First-principles data

[r²SCAN+rVV10] α-cristobalite SiO2(101) with 4.9 single silanols per nm², reaction In-O-H* + TiCl4 → In-O-TiCl3* + HCl (next cycle's ligand exchange; following O-H* + InMe3 → O-InMe2* + CH4 and then O-InMe2* + H2O → O-InMe(OH)* + CH4 and then O-InMe(OH)* + H2O → O-In(OH)2* + CH4; the grafted In is bonded to one O and one OH of the surface), 1.63 nm² cell (remark: not checked against measurements; the starting surface has a lower form): energy change on reactant adsorption (adsorbed minus separated) = -1.56 eV, ΔE from infinitely separated reactants to infinitely separated products for the best of the sites tested = -0.52 eV